r²SCAN run on a-InGaZnO₄ (cooling rate 270 K/ps), O atom (bonded to 1 In and 3 Zn; 3.31 Å from the defect) at an O vacancy holding two H (charge +2; as one H on metal and a hydroxyl; the missing O was bonded to 1 In, 1 Ga and 2 Zn; nearest metals Ga at 1.8 Å, In at 2.1 Å, Zn at 2.4 Å, Zn at 2.5 Å and In at 3.5 Å) (remark: such values missed their lab check; a learned potential made the glass) finished: C_Q(¹⁷O) = 2.69 MHz, quadrupole asymmetry parameter η = 0.74